Computed values

When the gas-phase dissociation CuO → Cu + O is calculated with CCSD(T)//ωB97X-D3(BJ) (remark: not checked against measurements), the bond dissociation energy D_0 is 2.84 eV. When a vacant Ga site (Va_{Ga}) in GaP (most stable configuration of each charge state) is calculated with DFT (r2SCAN) (remark: not checked against measurements), the (-/2-) defect level above the top of the valence band is 0.63 eV, the ∂(ε(-1/-2) − E_VBM)/∂P is -9 meV/GPa and the pressure dependence of the (-1/-2) level depth below EC, d(EC − ET)/dP is -11 meV/GPa. We ran DD-r2SCAN + one-dimensional multiphonon theory with HSE06 coupling on Bi substituting for Si (Bi_{Si}) in α-quartz SiO₂ (space group P3₂21, no. 154) (spin state with total moment 0 μB for defect charge +1 and 1 μB for defect charge 0) (remark: one vibration describes it poorly; such values missed their lab check badly, and real capture can be far faster) and found that its hole capture cross-section σp at 300 K via direct multiphonon emission, defect charge q = 0 before capture is 4.2e-22 cm². When a free-standing (111) slab of polar orthorhombic (Pca21) HfO₂ with 5 cation layers (polar axis along c, under +3% biaxial strain, clean surfaces) is calculated with r2SCAN+rVV10 (remark: not checked against measurements), the in-plane normal stress of the equally strained bulk along the 7.32 Å lattice vector (positive in tension) is 9.93 GPa, the in-plane stress σ orthogonal to the 7.32 Å cell vector (bulk reference at the same strain, + tensile, − compressive) is 9.89 GPa and the bulk shear stress magnitude τ at the same strain (in-plane, along the 7.32 Å cell edge) is 1.19 GPa.